{"compound": "TaVO3F4", "space_group": "Pm", "method": "r2SCAN", "energy of formation [eV per atom]": -3.05}
{"compound": "TaZn3", "space_group": "Fm-3m", "system": "no spin", "method": "r2SCAN", "energy of formation [eV per atom]": 0.29}